DFT results

Q: What does DFT (r2SCAN) give for trigonal Co4In3Ni3 [P3m1, trigonal] (keeping the Co4Pd3Ni3 lattice)?
A: The mean distance to the nearest neighbour is 2.420 Å and the mean distance from the In site to its 12 nearest neighbours is 2.741 Å.

Q: What does DFT (PBEsol) give for cubic lead zinc tungstate [Fm-3m, cubic] (keeping the Ba2ZnWO6 lattice)?
A: The mean distance to the nearest neighbour is 2.138 Å and the mean distance from the Pb site to its 12 nearest neighbours is 2.861 Å.

Task: estimate the r²SCAN+rVV10 result for trigonal Pt4S7Se3Zr [P3m1, trigonal] ((0001) biaxial strain, ε∥ = +1.6%, ε⊥ = 0).
Answer: mean distance to the nearest neighbour 2.470 Å, shortest distance from S to its first shell of neighbours 2.419 Å and longest distance from S to its first shell of neighbours 2.560 Å

Task: estimate the DFT (r2SCAN) result for cubic O8Sr6Ta [Fm-3m, cubic] ((001) biaxial strain, ε∥ = -3%, ε⊥ = 0).
Answer: mean distance to the nearest neighbour 2.268 Å, shortest distance from O to its first shell of neighbours 2.020 Å and longest distance from O to its first shell of neighbours 2.550 Å

Q: What does DFT (r2SCAN) give for tetragonal Ni4V3 [I4/mmm, tetragonal] (keeping the Ta3Ni4 lattice)?
A: The mean distance to the nearest neighbour is 2.559 Å and the mean distance from the V site to its first shell of neighbours is 2.769 Å.

Task: estimate the DFT (r2SCAN) result for tetragonal CdCrPt2 [P4/mmm, tetragonal] (+2.4% strain along [110], no Poisson relaxation).
Answer: mean distance to the nearest neighbour 2.730 Å, shortest distance from Pt to its first shell of neighbours 2.679 Å and longest distance from Pt to its first shell of neighbours 2.944 Å

Q: What does DFT (PBEsol) give for tetragonal Ge2IrNiSc [I-4m2, tetragonal] (keeping the ScCoNiGe2 lattice)?
A: The mean distance to the nearest neighbour is 2.431 Å and the mean distance from the Ir site to its 4 nearest neighbours is 2.340 Å.

Q: What does hybrid DFT (HSE06) give for monoclinic Ba3IrO6 [C2/m, monoclinic] ((010) biaxial strain, ε∥ = +2.4%, ε⊥ = 0)?
A: The mean distance to the nearest neighbour is 2.158 Å, the shortest distance from Ir to its first shell of neighbours is 1.944 Å and the longest distance from Ir to its first shell of neighbours is 1.948 Å.

Q: What does DFT (r2SCAN) give for trigonal zinc oxide [P3m1, trigonal] (+2.4% strain along [11-20], no Poisson relaxation)?
A: The mean distance to the nearest neighbour is 1.990 Å, the shortest distance from O to its first shell of neighbours is 1.988 Å and the longest distance from O to its first shell of neighbours is 1.995 Å.

Task: estimate the DFT (r2SCAN) result for SrY4Se5 [R-3m] (+1.5% shear strain between [0001] and [1-100]).
Answer: mean distance to the nearest neighbour 2.881 Å, shortest distance from Sr to its first shell of neighbours 3.035 Å and longest distance from Sr to its first shell of neighbours 3.075 Å

Q: What does DFT (r2SCAN) give for hexagonal tantalum carbide [P63mc, hexagonal] (keeping the TaN lattice)?
A: The mean distance to the nearest neighbour is 2.041 Å and the mean distance from the C site to its 4 nearest neighbours is 2.058 Å.

Task: estimate the DFT (r2SCAN) result for trigonal CGe3Si2 [P3m1, trigonal] ((10-10) biaxial strain, ε∥ = +2%, ε⊥ = 0).
Answer: mean distance to the nearest neighbour 2.208 Å, shortest distance from Ge to its first shell of neighbours 2.045 Å and longest distance from Ge to its first shell of neighbours 2.517 Å

Q: What does DFT (r2SCAN) give for monoclinic BaS4Ti [C2/c, monoclinic] ((100) biaxial strain, ε∥ = +2%, ε⊥ = 0)?
A: The mean distance to the nearest neighbour is 2.336 Å, the shortest distance from S to its first shell of neighbours is 2.071 Å and the longest distance from S to its first shell of neighbours is 2.236 Å.

Task: estimate the DFT (r2SCAN) result for monoclinic HfO8TaW2 [C2/m, monoclinic] (keeping the HfTaTi2O8 lattice).
Answer: mean distance to the nearest neighbour 1.996 Å and mean distance from the W site to its 6 nearest neighbours 2.022 Å

Task: estimate the DFT (PBEsol) result for tetragonal CoCr13Ir2 [P4/mmm, tetragonal] (keeping the Fe13CoIr2 lattice) (remark: doubtful).
Answer: mean distance to the nearest neighbour 2.428 Å and mean distance from the Cr site to its first shell of neighbours 2.585 Å

Q: What does DFT (r2SCAN) give for TiPt3 [Pmmn] (on the lattice of TiNi3)?
A: The mean distance to the nearest neighbour is 2.508 Å and the mean distance from the Pt site to its 12 nearest neighbours is 2.534 Å.

Task: estimate the hybrid DFT (HSE06) result for orthorhombic Ge2N2O [Cmc21, orthorhombic] (+1.12% [100]/[010] shear strain).
Answer: mean distance to the nearest neighbour 1.778 Å, shortest distance from N to its first shell of neighbours 1.817 Å and longest distance from N to its first shell of neighbours 1.829 Å

Task: estimate the DFT (r2SCAN) result for orthorhombic AlCuNb [Imma, orthorhombic] (keeping the ZrCuAl lattice).
Answer: mean distance to the nearest neighbour 2.710 Å and mean distance from the Nb site to its 16 nearest neighbours 3.063 Å

Q: What does DFT (PBEsol) give for trigonal AgAuNiSn2 [P3m1, trigonal] (keeping the PdAuAgSn2 lattice)?
A: The mean distance to the nearest neighbour is 2.717 Å and the mean distance from the Ni site to its 11 nearest neighbours is 2.878 Å.

Task: estimate the DFT (r2SCAN) result for orthorhombic AgNiRhTi3 [Amm2, orthorhombic] (keeping the RhNiAgAl3 lattice).
Answer: mean distance to the nearest neighbour 2.524 Å and mean distance from the Ti site to its first shell of neighbours 2.758 Å

Q: What does DFT (PBEsol) give for tetragonal CoIr2Pt [P4mm, tetragonal] (up-up-down-down spin configuration)?
A: The mean distance to the nearest neighbour is 2.610 Å.

Task: estimate the DFT (PBEsol) result for monoclinic Te4V3 [C2/m, monoclinic] (+4.5% [100]/[010] shear strain).
Answer: mean distance to the nearest neighbour 2.629 Å, shortest distance from Te to its first shell of neighbours 2.597 Å and longest distance from Te to its first shell of neighbours 2.873 Å

Q: What does rev-vdW-DF2 give for MnSn2O2Cl2 [C2/m] (spins up-up-down)?
A: The mean distance to the nearest neighbour is 2.255 Å.

Q: What does r²SCAN+rVV10 give for orthorhombic Nb2ReS8W [Pmm2, orthorhombic] (keeping the Nb2WReSe8 lattice)?
A: The mean distance to the nearest neighbour is 2.463 Å and the mean distance from the S site to its 3 nearest neighbours is 2.470 Å.

Task: estimate the DFT (r2SCAN) result for orthorhombic Ni4Pd5 [Immm, orthorhombic] (+2% strain along [100], no Poisson relaxation).
Answer: mean distance to the nearest neighbour 2.584 Å, shortest distance from Pd to its first shell of neighbours 2.562 Å and longest distance from Pd to its first shell of neighbours 2.793 Å

Q: What does DFT (PBEsol) give for BaBiO3 [Pm-3m] (at 4.5 GPa) (remark: doubtful: the cells may differ in a second way, such as a distortion that only some of them made, so their differences needn't come from the stated change)?
A: The mean distance to the nearest neighbour is 2.330 Å, the shortest distance from Bi to its first shell of neighbours is 2.148 Å and the longest distance from Bi to its first shell of neighbours is 2.164 Å.

Q: What does DFT (r2SCAN) give for tetragonal GeHg8 [I4/mmm, tetragonal] (keeping the Au8Ge lattice)?
A: The mean distance to the nearest neighbour is 2.884 Å and the mean distance from the Hg site to its 12 nearest neighbours is 2.925 Å.

Task: estimate the DFT (r2SCAN) result for tetragonal AgOY3 [P4/mbm, tetragonal] (keeping the Y3CuO lattice).
Answer: mean distance to the nearest neighbour 2.495 Å and mean distance from the Ag site to its 8 nearest neighbours 3.137 Å

Task: estimate the DFT (PBEsol) result for orthorhombic Cu3Pt [Pmm2, orthorhombic] (-3% strain along [010], no Poisson relaxation).
Answer: mean distance to the nearest neighbour 2.530 Å, shortest distance from Cu to its first shell of neighbours 2.526 Å and longest distance from Cu to its first shell of neighbours 2.737 Å

Q: What does DFT (r2SCAN) give for cubic CrIr3 [Pm-3m, cubic] (+1.5% strain along [111], no Poisson relaxation)?
A: The mean distance to the nearest neighbour is 2.691 Å, the shortest distance from Ir to its first shell of neighbours is 2.691 Å and the longest distance from Ir to its first shell of neighbours is 2.718 Å.

Task: estimate the DFT (r2SCAN) result for Sn4SSeTe2 [C2/m] (on the lattice of Pb4SSeTe2).
Answer: mean distance to the nearest neighbour 3.094 Å and mean distance from the Sn site to its 6 nearest neighbours 3.153 Å

Task: estimate the DFT (r2SCAN) result for WMo6 [C2/m] (+1.6% biaxial strain in the (001) plane, other dimensions held).
Answer: mean distance to the nearest neighbour 2.737 Å, shortest distance from W to its first shell of neighbours 2.737 Å and longest distance from W to its first shell of neighbours 2.776 Å